With LDA, we obtain for TiPdZn$_{2}$ (space group No. 216) a DOS within ~0.4 eV of E$_{F}$ of 0.495 states/eV per atom.